First-principles data

Calculations on Ge2N2O [Cmc21] (-3% biaxial strain in the (010) plane, other dimensions held) with GGA-PBE yield a CBM effective mass of 0.33 m₀.
Calculations on Ba2ZrTiO6 [P4/mmm] with LDA yield a CBM effective mass of 0.56 m₀.
Calculations on CsBSe<sub>3</sub> [No. 14] (-3% [010] uniaxial strain) with GGA-PBEsol (remark: doubtful: the differences between the cells may be largely numerical noise or rounding) yield a CBM effective mass of 1.12 m₀.
Calculations on Cs<sub>2</sub>AgYCl<sub>6</sub> [No. 225] with GGA-PBEsol yield a CBM effective mass of 0.37 m₀.
Calculations on TiSiC<sub>2</sub> [No. 186] with LDA yield a CBM effective mass of 0.33 m₀.
Calculations on Ca<sub>2</sub>MgZn<sub>3</sub>O<sub>6</sub> [No. 146] (-3% biaxial strain in (0001), no Poisson relaxation) with PBE+D3(BJ) yield a CBM effective mass of 0.27 m₀.
Calculations on InAl<sub>3</sub>O<sub>6</sub> [No. 146] ((0001) in-plane biaxial strain of +1.6%) with GGA-PBEsol yield a CBM effective mass of 0.34 m₀.
Calculations on PbMg2I6 [R3m] (-2.4% uniaxial strain along [0001]) with LDA yield a CBM effective mass of 0.45 m₀.
Calculations on ZrGeSi<sub>2</sub>O<sub>8</sub> [No. 12] with GGA-PBEsol yield a CBM effective mass of 0.78 m₀.
With LDA, we obtain for Cs<sub>3</sub>Na<sub>2</sub>Cl<sub>5</sub> [No. 123] a CBM effective mass of 0.40 m₀.
With GGA-PBEsol, we obtain for MgZnW<sub>2</sub>O<sub>8</sub> [No. 3] a CBM effective mass of 1.73 m₀.
With MS2, we obtain for NaLaHfSnO6 [I-4] (-1.6% uniaxial strain along [110]) a CBM effective mass of 0.67 m₀.